DFT results

With r²SCAN+U fit to orders, we obtain for Fe<sub>2</sub>WO<sub>6</sub> (iron tungsten oxide) [Pbcn, orthorhombic] (transition: Néel) a mean-field Néel temperature T_N from energy mapping of 505 K and a Curie-Weiss temperature from energy mapping of -448 K.

Calculations on VO (vanadium oxide) [Pmmn, orthorhombic] (transition: Néel) with r²SCAN+U fit to orders yield a mean-field Néel temperature T_N from energy mapping of 1169 K, a Curie-Weiss temperature from energy mapping of -2249 K, a spin-wave bandwidth (total-energy mapping method) of 224 meV and a spin-wave velocity v<sub>sw</sub> from exchange constants fitted to different magnetic orders of 63.3 km s⁻¹.